Calculated properties

Q: What does r2SCAN ΔSCF on r2SCAN+rVV10 geometries give for a Si atom (bonded to H and 3 N) of intact adsorbed SiH(NMe2)3 on clean AlN(101̄0) slab (coverage 1.08 per nm²) (remark: its lab check passed, but had no case like this; at best metastable, as a reacted form is lower)?
A: The Si 2p3/2 XPS binding energy referred to the vacuum level of the surface before adsorption and calibrated to a single measured peak is 107.60 eV.

Task: estimate the transition-state theory on r2SCAN+rVV10 result for the reaction SiHCl3(g) → SiCl3* + H* (dissociative adsorption) at two neighbouring top atoms (bare Si and bare Si) on otherwise H-passivated 4H-SiC(0001) (0.98 nm² cell) (remark: this method missed its lab check on barriers; a barrierless path may exist; a spin crossing wasn't calculated; its electronic state is in doubt).
Answer: log10 of the reaction rate per free site in s⁻¹ from the gas at 1 Torr and 1100 °C 2.9, log10 of the reaction rate per free site in s⁻¹ from the gas at 1 Torr and 1350 °C 2.9 and log10 of the reaction rate per free site in s⁻¹ from the gas at 1 Torr and 1600 °C 2.9

Task: estimate the transition-state theory on optB88-vdW//r2SCAN+rVV10 result for (cyclopentadienyl)tris(dimethylamido)hafnium adsorbed on a full inhibitor layer of HCOOH (bound by HCOOH + OH* → CHO2* + H2O; 4.1 per nm²) on amorphous SiO₂ surface bearing 4.1 OH groups per nm² (1.45 nm² cell) (remark: not checked against measurements; one patch of a glass that a learned potential made; the slab has a lower form; with estimated vibrations).
Answer: log10[k_des,mol (s⁻¹)] at 150 °C 9.8, log10[k_des,mol (s⁻¹)] at 250 °C 11.6 and log10[k_des,mol (s⁻¹)] at 350 °C 12.8

Q: What does r²SCAN give for Ge on Si's site next to interstitial H in diamond cubic Si [Fd-3m] (net spin 0 μB at charge +1 and 1 μB at charge 0) (remark: one charge is never the lowest (negative U); from an extrapolated curve; such barriers missed their lab check, and real ones can be far lower)?
A: The classical barrier for electron capture at charge state +1 (configuration-coordinate diagram) is 0.21 eV.

Task: estimate the ωB97X-D3(BJ) result for gaseous CrO2H(OiPr)⁺ (doublet, rearranged, cation of: hydrido(isopropoxo)dioxochromium).
Answer: shortest Cr–O interatomic distance 1.514 Å and shortest Cr–H interatomic distance 2.466 Å

Q: What does r2SCAN+rVV10 give for pseudomorphic Ta on W(110) (3 monolayers)?
A: The work function, φ is 5.13 eV, the minimum interatomic distance between the first monolayer and substrate W is 2.80 Å, the first-layer Bader charge per atom is 0.23 e, the magnitude of the topmost atomic layer's Hirshfeld magnetic moment per atom (spin only) is 0.00 Bohr magnetons and the d-band center of the top layer relative to the Fermi level is 1.29 eV.

Task: estimate the r²SCAN result for a hydrogen interstitial in cubic cadmium(II) telluride (charge -1, C2v symmetry, local vibrational mode: the 3rd highest of 3, a bend or wag of H across its bonds to Cd and Cd).
Answer: fraction of the mode's kinetic energy localized on the defect's H atom 0.99 and angle between ⟨110⟩ and the displacement of the defect H atom 0 degrees

Q: What does PBEsol ΔSCF on r2SCAN+rVV10 geometries give for a surface Ru atom (bonded to 9 Ru, and to N of the adsorbate; 1.2 Å below the adsorbate-free surface's top heavy atom) beside intact adsorbed N2 on Ru(0001)-(2×2) with 0.25 ML of O in hcp sites (coverage 0.99 per nm²)?
A: The Ru 3d5/2 core-level binding energy (CLBE, Fermi-level reference, aligned to one measured peak) is 279.79 eV and the Ru 3d5/2 binding energy shift relative to the substrate peak is -0.20 eV.

Q: What does GGA-PBEsol give for neodymium-doped AlN, hexagonal BN-like polymorph with planarity enforced, 8.33% cation-site doping (stress-free, one quasi-random Al44Nd4N48 cell) (remark: not checked against measurements)?
A: The relative energy with respect to the wurtzite phase is 214.8 meV per formula unit.

Q: What does r2SCAN+rVV10 give for P21/c HfO₂ with 3.12% of the cations replaced by Sr, charge-balanced by O vacancies at 1.56% site concentration (clamped to the polar phase's (111) plane at 0% biaxial strain, in its own lowest orientation, one quasi-random Hf31SrO63 cell) (remark: the monoclinic phase is strongly distorted)?
A: The theoretical density is 9.800 g/cm³ and the effective polar vibrational mode frequency is 264 cm⁻¹.

Q: What does HSE06 give for interstitial H near the Si₀.₅Ge₀.₅/Si(001) interface, with the Si₀.₅Ge₀.₅ pseudomorphic (1.4 Å into the Si0.5Ge0.5 from interface 1, bonded to 1 Ge + 1 Si at charge +1, bonded to 1 Si at charge -1) (remark: one site in one model; its depth differs with its charge; this method missed its lab check; includes rebonding)?
A: The configuration coordinate displacement ΔQ for the +1/-1 transition is 6.4 amu^½ Å.

Q: What does ωB97M-V//r2SCAN+rVV10 give for an inhibitor layer of acetylacetone (enol) (bound by Hacac + OH* → C5H7O2* + H2O) on amorphous Al₂O₃ surface bearing 7.2 OH groups per nm² (1.11 nm² cell) (remark: r2SCAN+rVV10 missed its lab check on layers' densities and losses; one patch of a glass that a learned potential made; the slab has a lower form)?
A: The full-layer coverage, until sites run out or further molecules gain over 0.8 eV less than the first is 3.6 molecules per nm².

Task: estimate the r2SCAN ΔSCF result for a Ga atom (with a share of the trapped electrons; neighbours O at 1.82, 1.88 and 1.89 Å; nearest metal Ga at 2.59 Å; 1.58 Å from the defect) at an O vacancy (charge 0; the missing O was bonded to 2 Ga and 1 Zn; nearest metals Ga at 1.4 Å, Ga at 1.6 Å, Zn at 1.7 Å, Zn at 3.3 Å and Zn at 3.4 Å) in Ga-Zn-O in the amorphous phase (Ga:Zn at. ratio 1:5) (remark: not checked against measurements; a learned potential made the glass).
Answer: core-electron binding energy shift ΔCEBE of Ga 2p from the Ga mean in the defect-free film 0.06 eV

Task: estimate the optB88-vdW//r2SCAN+rVV10 result for the reaction O-[C4H12NSi]* + Hf(NMe2)4 → O-Hf(NMe2)3* + [C4H12NSi]NMe2 (Hf(NMe2)4 = tetrakis(dimethylamido)hafnium) at a full inhibitor layer of bis(dimethylamino)dimethylsilane (bound by SiMe2(NMe2)2 + H* → SiC4H12N* + C2H7N; 1.7 per nm²) on amorphous HfO₂ surface bearing 6.7 OH groups per nm² (1.19 nm² cell) (remark: not checked against measurements; one patch of a glass that a learned potential made; other bonds change too).
Answer: reaction energy with the products still adsorbed, referenced to the separated reactants -0.12 eV and overall reaction energy, separated reactants to separated products -0.41 eV

Task: estimate the HISS result for one added water molecule (whole or as two hydroxyls) in amorphous InGaZnO4 (mean over sites beside voids) (remark: a learned potential made the glass; not checked against measurements, and a related check on crystals missed).
Answer: energy of two hydroxyls relative to the intact molecule -0.40 eV

Q: What does rev-vdW-DF2 give for one Hf atom filling a single Nb vacancy 3.3 Å beneath the Si-terminated (101̄2) facet of NbSi₂ (remark: this method missed its lab check on pure metals)?
A: The substitutional formation energy E_form (Hf supplied by solid hafnium, Nb removed to solid niobium) is 0.13 eV and the E_seg (vs. equivalent site 4.1 Å deep, negative when this site is preferred) is -0.09 eV.

Task: estimate the r²SCAN result for B trapped at a vacancy in Ir [Fm-3m] (B next to 5 Ir).
Answer: shortest B-Ir interatomic distance 2.06 Å and d(B–V_Ir) with the vacancy at the nearest ideal Ir site 1.33 Å

Task: estimate the HSE06 result for Nb5Si3 [I4/mcm] (r2SCAN structure).
Answer: ρ₀λ product along a (constant mean free path approximation) 18.1 ×10⁻¹⁶ Ω m², ρλ along the c axis at constant λ 16.8 ×10⁻¹⁶ Ω m² and resistivity × mean free path (constant MFP, based on direction-averaged conductivity) 17.6 ×10⁻¹⁶ Ω m²

Q: What does HSE06-D3(BJ)//r2SCAN+rVV10 give for the reaction Al* + 3 F* + HCl(g) → Al vacancy + AlF2Cl(g) + HF(g) at a top Al atom (originally bonded to 5 F) on 5-coordinate surface site on α-AlF₃(011̄2) (1.92 nm² cell) (remark: r2SCAN+rVV10 missed its lab check on which materials etch)?
A: The energy of the overall reaction per atom removed is 5.39 eV.

Task: estimate the PBEsol + non-self-consistent spin-orbit coupling on rescaled r2SCAN geometries result for a free-standing [001] nanowire (d = 0.44 nm) of orthorhombic platinum monosilicide (PtSi) [Pnma, #62] (6 atoms per repeat, as Pt3Si3, 300 K, current along the wire) (remark: not checked against measurements; partly reconstructed from the ideal cut; gapped, so only thermal carriers conduct and the value is very unsure).
Answer: ballistic conductance Gb 0.0140 G₀, Sharvin conductance per unit area 0.0072 ×10¹⁵ S/m², Sharvin conductance per unit area relative to the bulk value 0.0185 and conductivity relative to bulk at the same constant relaxation time 0.0029

Task: estimate the r²SCAN result for one Al interstitial in hydrogenated amorphous silicon carbide, a-SiC:H, at 42% H (mean over cells' lowest sites) (remark: not checked against measurements; the glass is a bond-switching model; a charge between them is left out, as it didn't stay on the guest; inside a band).
Answer: (3+/+) transition level above the valence band -0.40 eV

Task: estimate the rev-vdW-DF2 on r2SCAN+rVV10 geometries result for one Xe atom in organosilicate glass (SiCOH) with two methyl groups to three Si (modelled as Si27C18O45H54) (at one cell's lowest site, centred 2.93 Å from the nearest atom of the undisturbed glass, closest contact Xe to H 3.07 Å) (remark: not checked against measurements; the glass is a bond-switching model).
Answer: solution energy (relative to the free gas, negative if bound) -0.20 eV

Task: estimate the r2SCAN+rVV10 result for the reaction Si-N + H2O → Si-OH + H-N of one molecule with one Si-N bond in Si₄₄N₆₂H₂₆ model of a-SiN:H with 20% hydrogen content (at one 1.8 Å bond picked as typical, with the attacked Si bonded to 4 N, and the leaving N to 3 Si at angles of 113° and 140° to the bond) (remark: the glass is a bond-switching model; the attacked bond doesn't fully break; includes a lasting rearrangement of the glass).
Answer: ΔE_ZPE at the TS (vs. free gas + empty glass) -0.01 eV and ΔZPE of reaction (vs. free molecule + bare glass) 0.16 eV

Task: estimate the BEEF-vdW on rescaled rev-vdW-DF2 geometries result for W_Si in the topmost plane of tetragonal MoSi₂(112) (Si termination) (remark: the same calculation in rev-vdW-DF2 missed its lab check on pure metals).
Answer: substitutional formation energy E_form (W supplied by solid tungsten, Si removed to solid silicon) 2.61 eV and E_seg (vs. equivalent site 4.4 Å deep, negative when this site is preferred) 0.11 eV

Task: estimate the HSE06 on r2SCAN geometries result for an O atom (bonded to 4 Zn; to 1 In and 3 Zn without the defect; 2.30 Å from the defect) at interstitial H (charge -1; as a hydroxyl; nearest metals Zn at 2.5 Å, Zn at 2.6 Å, In at 2.7 Å, In at 2.8 Å and Zn at 2.9 Å) in amorphous 1:1:4 indium-gallium-zinc oxide (remark: such values missed their lab check; a learned potential made the glass; it may ionize in a larger cell; metals trap two of the electrons, and in HSE06 such forms are almost never as stable as charge +1).
Answer: ¹⁷O C_Q 3.49 MHz

Task: estimate the r2SCAN+rVV10 result for the reaction N-H* + HfCp(NMe2)3 → N-Hf(C5H5)(NMe2)2* + HNMe2 (HfCp(NMe2)3 = (cyclopentadienyl)tris(dimethylamido)hafnium) at a full inhibitor layer of benzenethiol (bound by PhSH + NH2* → C6H5S* + NH3; 3.4 per nm²), less one molecule per cell, on a-Si₃N₄ with 4.3 NH₂/nm² and 4.3 NH/nm² (1.16 nm² cell) (remark: one patch of a glass that a learned potential made; the slab has a lower form).
Answer: net Bader charge of the reacting H atom at the TS 0.48 e and net Bader charge of the reacting Hf atom at the TS 2.40 e

Task: estimate the ωB97M-V/SMD//B3LYP-D4 with no outer waters result for aqueous [Fe(NH3)3(OH)(H2O)]⁺ (trigonal bipyramidal, quintet).
Answer: highest occupied molecular orbital (HOMO) energy -8.151 eV, ε_LUMO (orbital may be diffuse) 0.640 eV, ΔG_solv (implicit solvent) -307.0 kJ mol⁻¹ and molecular dipole moment referenced to the center of mass 8.35 D

Q: What does r2SCAN+rVV10//rev-vdW-DF2 give for the reaction AlCl* + H* → Al* + HCl* on Al-terminated RuAl(100) (remark: the same calculation in rev-vdW-DF2 missed its lab check; the path may rise further; only an estimate, as no saddle converged; the top lies below the separated reactants or products)?
A: The activation barrier from reactants adsorbed at infinite separation is 1.07 eV.

Task: estimate the r2SCAN+rVV10 result for Ge-doped monoclinic ZrO₂ (space group P21/c), 12.5% of cation sites, with the dopants filling adjacent cation planes one after another normal to the b axis of the polar phase (stress-free, Zr28Ge4O64 cell) (remark: the monoclinic phase is strongly distorted).
Answer: ECN of Ge 4.8, mean Ge bond length 1.860 Å, ECN of Zr 6.5, mean Zr bond length 2.131 Å, ECN of O 3.1 and mean O bond length 2.085 Å

Q: What does r²SCAN give for an O atom (neighbours Ga at 1.89 Å (which has 5 O), Ga at 1.89 Å (3 O), Ga at 1.92 Å (6 O); 2.79 Å from the defect) at interstitial H (charge -1; as H on metal; nearest metals Ga at 1.6 Å, Ga at 2.4 Å, Ga at 2.6 Å, Ga at 2.9 Å and Ga at 2.9 Å) in amorphous Ga₂O₃ (a-Ga₂O₃) (remark: such values missed their lab check; a learned potential made the glass; the structure isn't a minimum in HSE06; usually not the lowest form at this charge)?
A: The ¹⁷O C_Q is 5.51 MHz and the asymmetry ηQ of the quadrupole coupling tensor is 0.51.

Q: What does LAK + Boltzmann transport with a constant mean free path give for LaIr3 [R-3m] (r2SCAN structure) (remark: not checked against measurements)?
A: The [ρ(B) − ρ(0)]/ρ(0) (orbital, B ⊥ J, mean of three axes, Bλ = 100 T nm) is 3.6 %, the [ρ(B) − ρ(0)]/ρ(0) (orbital, B ⊥ J, mean of three axes, Bλ = 1000 T nm) is 80 %, the orbital contribution to the longitudinal magnetoresistance at Bλ = 100 T nm, averaged over x, y and z is 1.8 % and the orbital contribution to the longitudinal magnetoresistance at Bλ = 1000 T nm, averaged over x, y and z is 30 %.

Q: What does LAK + Landauer transport give for the bcc Mo(110)/Cl/bcc Mo(110) junction with 12.5 Cl atoms per nm² (listed from the bottom up, close-packed rows parallel) (remark: the same calculation in r2SCAN missed its lab check on sharp joins of pure metals; an idealized interface; tunneling, so only an order of magnitude)?
A: The areal resistance is 202 fΩ m², the average reflection probability R is 99.6 % and the Landauer conductance per unit cross-sectional area is 0.004927 ×10¹⁵ S/m².